orthorhombic Bi2Au6Sr (Immm); r²SCAN; states at the Fermi level 0.37 per eV per atom
hexagonal GaMgBa (P-62m); r²SCAN; states at the Fermi level 0.42 per eV per atom